r²SCAN gives Ag<sub>3</sub>Ga<sub>5</sub> [Pmm2, no. 25] a bare intraband plasma frequency ħω_p of 7.88 eV, a lowest bare plasma energy over all polarisations of 6.71 eV, a lowest bulk plasmon energy of 12.90 eV, a LSPR quality factor −ε′/ε″ (λ = 633 nm) of 1.9, a solar absorptance at zero transmittance of 13 % and a T<sub>vis</sub> of a 10 nm film of 14 %.
r2SCAN+rVV10 predicts that La<sub>6</sub>AsTe<sub>3</sub>S<sub>2</sub> [C2/m, no. 12] has a bare intraband plasma frequency ħω_p of 2.65 eV, a lowest bare plasma energy over all polarisations of 1.89 eV, a lowest bulk plasmon energy of 1.84 eV, a transparency bandwidth above the plasmon resonance of 0.00 eV, a solar absorptance at zero transmittance of 55 % and a T<sub>vis</sub> of a 10 nm film of 73 %.
r²SCAN predicts that NbMoRu [P4/nmm, no. 129] has a bare intraband plasma frequency ħω_p of 4.61 eV, a lowest bare plasma energy over all polarisations of 4.19 eV, a lowest bulk plasmon energy of 11.17 eV, a LSPR quality factor −ε′/ε″ (λ = 633 nm) of 0.01, a solar absorptance at zero transmittance of 35 % and a T<sub>vis</sub> of a 10 nm film of 10 %.
r²SCAN predicts that Hf<sub>4</sub>Mn [I4/m, no. 87] has a bare intraband plasma frequency ħω_p of 3.27 eV, a lowest bare plasma energy over all polarisations of 2.76 eV, a lowest bulk plasmon energy of 17.58 eV, a solar absorptance at zero transmittance of 44 %, a T<sub>vis</sub> of a 10 nm film of 21 % and a bandwidth of hyperbolic dispersion of 0.00 eV.
r²SCAN predicts that Sr<sub>3</sub>Ru<sub>2</sub>Sn<sub>7</sub> [Cmmm, no. 65] has a bare intraband plasma frequency ħω_p of 3.18 eV, a lowest bare plasma energy over all polarisations of 2.18 eV, a lowest bulk plasmon energy of 12.83 eV, a LSPR quality factor −ε′/ε″ (λ = 633 nm) of 0.17, a solar absorptance at zero transmittance of 44 % and a T<sub>vis</sub> of a 10 nm film of 35 %.
r2SCAN+rVV10 predicts that YZrSb2 [R-3m] has a bare intraband plasma frequency ħω_p of 4.02 eV, a lowest bare plasma energy over all polarisations of 3.81 eV, a lowest bulk plasmon energy of 15.87 eV, a solar absorptance at zero transmittance of 55 %, a T<sub>vis</sub> of a 10 nm film of 34 % and a bandwidth of hyperbolic dispersion of 0.00 eV.
r2SCAN+rVV10 predicts that Y<sub>3</sub>SbSe<sub>2</sub> [P-3m1, no. 164] has a bare intraband plasma frequency ħω_p of 4.24 eV, a lowest bare plasma energy over all polarisations of 3.73 eV, a lowest bulk plasmon energy of 1.72 eV, a transparency bandwidth above the plasmon resonance of 0.00 eV, a solar absorptance at zero transmittance of 51 % and a T<sub>vis</sub> of a 10 nm film of 59 %.
r²SCAN gives La<sub>2</sub>Ir<sub>3</sub>PtAl<sub>4</sub> [P-4m2, no. 115] a bare intraband plasma frequency ħω_p of 3.92 eV, a lowest bare plasma energy over all polarisations of 3.44 eV, a lowest bulk plasmon energy of 15.02 eV, a solar absorptance at zero transmittance of 43 %, a T<sub>vis</sub> of a 10 nm film of 24 % and a bandwidth of hyperbolic dispersion of 0.00 eV.
r²SCAN gives ScGa3Al2 [Cmmm] a bare intraband plasma frequency ħω_p of 5.62 eV, a lowest bare plasma energy over all polarisations of 5.22 eV, a lowest bulk plasmon energy of 14.77 eV, a LSPR quality factor −ε′/ε″ (λ = 633 nm) of 0.38, a solar absorptance at zero transmittance of 27 % and a T<sub>vis</sub> of a 10 nm film of 10 %.
r2SCAN+rVV10 gives Cu5SeS2 [I4/mmm] a bare intraband plasma frequency ħω_p of 2.95 eV, a lowest bare plasma energy over all polarisations of 1.44 eV, a lowest bulk plasmon energy of 1.21 eV, a transparency bandwidth above the plasmon resonance of 0.26 eV, a solar absorptance at zero transmittance of 63 % and a T<sub>vis</sub> of a 10 nm film of 47 %.
r²SCAN predicts that CaRu<sub>2</sub>PN [Cmcm, no. 63] has a bare intraband plasma frequency ħω_p of 3.91 eV, a lowest bare plasma energy over all polarisations of 3.03 eV, a lowest bulk plasmon energy of 19.38 eV, a solar absorptance at zero transmittance of 44 %, a T<sub>vis</sub> of a 10 nm film of 21 % and a bandwidth of hyperbolic dispersion of 0.00 eV.
r²SCAN predicts that ScRhIn<sub>2</sub> [I4/mmm, no. 139] has a bare intraband plasma frequency ħω_p of 4.51 eV, a lowest bare plasma energy over all polarisations of 4.39 eV, a lowest bulk plasmon energy of 12.16 eV, a LSPR quality factor −ε′/ε″ (λ = 633 nm) of 0.35, a solar absorptance at zero transmittance of 35 % and a T<sub>vis</sub> of a 10 nm film of 20 %.
r²SCAN gives TiPt<sub>6</sub>Zn [P4/mmm, no. 123] a bare intraband plasma frequency ħω_p of 4.57 eV, a lowest bare plasma energy over all polarisations of 4.39 eV, a lowest bulk plasmon energy of 21.10 eV, a solar absorptance at zero transmittance of 37 %, a T<sub>vis</sub> of a 10 nm film of 9 % and a bandwidth of hyperbolic dispersion of 0.00 eV.
r²SCAN gives Au<sub>3</sub>Zn [Cmce, no. 64] a bare intraband plasma frequency ħω_p of 5.15 eV, a lowest bare plasma energy over all polarisations of 4.94 eV, a LSPR quality factor −ε′/ε″ (λ = 633 nm) of 2.0, a solar absorptance at zero transmittance of 23 %, a T<sub>vis</sub> of a 10 nm film of 36 % and a bandwidth of hyperbolic dispersion of 0.00 eV.
r²SCAN gives Mg2CuZn3 [P63/mmc] a bare intraband plasma frequency ħω_p of 6.53 eV, a lowest bare plasma energy over all polarisations of 5.99 eV, a lowest bulk plasmon energy of 12.34 eV, a LSPR quality factor −ε′/ε″ (λ = 633 nm) of 0.84, a solar absorptance at zero transmittance of 23 % and a T<sub>vis</sub> of a 10 nm film of 16 %.
r²SCAN gives Nb<sub>5</sub>Ru<sub>4</sub>Si<sub>4</sub> [I4/m, no. 87] a bare intraband plasma frequency ħω_p of 3.35 eV, a lowest bare plasma energy over all polarisations of 3.17 eV, a lowest bulk plasmon energy of 21.43 eV, a solar absorptance at zero transmittance of 40 %, a T<sub>vis</sub> of a 10 nm film of 15 % and a bandwidth of hyperbolic dispersion of 0.00 eV.